r2SCAN run on Yb2O6S (C2/c) finished: energy separation to the next valence band of the same spin = 0.00 eV, energy offset to the valence-band maximum of the other spin channel = 0.44 eV
r²SCAN+U run on sodium iron rhodium oxide (Na3FeRh2O6) (C2/m) finished: energy separation to the next valence band of the same spin = 0.03 eV
r2SCAN run on Ba2AgB2O6 (C2/m) finished: energy separation to the next valence band of the same spin = 0.58 eV
r2SCAN run on sodium iron niobium selenide (NaFeNbSe3) (P2_1/m) finished: energy separation to the next valence band of the same spin = 0.04 eV
r2SCAN run on CuMgS2O8 (P2_1/c) finished: energy separation to the next valence band of the same spin = 0.10 eV
r²SCAN+rVV10 run on thallium thulium uranium sulfide (Tl3Tm3US8) (R-3m) finished: energy separation to the next valence band of the same spin = 0.02 eV
r2SCAN run on Li2PuSbSe4 (P2/m) finished: energy separation to the next valence band of the same spin = 0.16 eV
r2SCAN run on La2PdInO6 (P21/c) finished: energy separation to the next valence band of the same spin = 0.00 eV